Q: What does r2SCAN with HSE06 band edges give for Pd substituting for Zr (Pd_Zr) in PZT 50/50 (Pb2ZrTiO6) (space group R3m, rhombohedral) (remark: less sure for a partly filled d or f shell; the host's gap is unsure)?
A: The transition level above valence band (0/-2) is 1.80 eV, the transition level below conduction band (0/-2) is 2.08 eV, the transition level above valence band (-2/-4) is 2.29 eV and the transition level below conduction band (-2/-4) is 1.59 eV.

Q: What does LAK on r2SCAN geometries give for an O atom (bonded to 2 In and 1 Ga; 2.60 Å from the defect) at an O vacancy with one H 2.5 Å away (charge -1; as H on metal; the missing O was bonded to 1 In and 2 Zn; the metals nearest to the vacant site are Zn at 1.2 Å, In at 1.9 Å, Zn at 2.8 Å, Ga at 3.1 Å and Ga at 3.4 Å) in amorphous InGaZnO4 of low density (5.24 g/cm³) (remark: such values missed their lab check; a learned potential made the glass; metals trap two of the electrons, and in HSE06 such forms are almost never as stable as charge +1)?
A: The quadrupole coupling C_Q of ¹⁷O is 3.60 MHz.

Q: What does rev-vdW-DF2 give for the band of the C-O stretch of CO bonded to W (the higher in wavenumber of 2 such; one mode per cell) at the reacting site before the step W(CO)5* → W(CO)4* + CO* (earlier: W(CO)6 dissociates at its bond to CO) on pristine Ru(0001) slab (1.0 nm² cell)?
A: The mean length of the stretching bonds is 1.152 Å.

Task: estimate the HSE06 on r2SCAN geometries result for an O atom (bonded to 1 In, 1 Ga and 2 Zn; to 2 In, 1 Ga and 1 Zn without the defect; 2.45 Å from the defect) at interstitial H (charge -1; as H on metal; nearest metals In at 1.8 Å, Ga at 1.9 Å, In at 2.5 Å, Zn at 2.6 Å and In at 3.2 Å) in amorphous In-Ga-Zn-O (In:Ga:Zn = 2:3:1) (remark: such values missed their lab check; a learned potential made the glass; usually not the lowest form at this charge; the sign means little, as η is near 1).
Answer: quadrupole coupling C_Q of ¹⁷O -1.30 MHz